Computed values

1. unsupported (101) nanosheet comprising 4 cationic layers of orthorhombic Pca21-Hf$_{0.5}$Zr$_{0.5}$O$_2$, polar axis c, Hf and Zr in alternate planes, 1×2 cell, with 1 × (O²⁻ added on the positive face and O²⁻ taken off on the negative face) per 74 Å² cell: HSE06 on r2SCAN+rVV10 geometries (remark: not checked against measurements; the bare film is only metastable; it may have no barrier to the lower form; only metastable) energy change from the bare film (per pair of charges put on the faces, negative if favorable) -0.422 eV, change in ionisation energy from the bare film (from the bulk band edge, mean of both faces) 0.54 eV
2. a free-standing (110) film of 6 cation layers cut from tetragonal (P42/nmc) ZrO2, indexed on a 3.6 × 3.6 × 5.2 Å cell, with 1 × (3 O replaced by 2 N) on each face per 26 Å² cell: PBEsol on r2SCAN+rVV10 geometries (remark: not checked against measurements; the bare film is only metastable; it may have no barrier to the lower form; only metastable) energy change from the bare film (per 3 O replaced by 2 N, taking up NH3 and giving off H2O, negative if favorable) 4.344 eV
3. unsupported (101) nanosheet comprising 8 cationic layers of orthorhombic Pca21-HfO$_2$, polar axis c, with 1 HCl taken up on each face per 36 Å² cell: PBEsol on r2SCAN+rVV10 geometries (remark: not checked against measurements; includes the effect of the field from its faces' net charge; the bare film is only metastable; it may have no barrier to the lower form; only metastable) energy change from the bare film (per HCl taken up, negative if favorable) -2.625 eV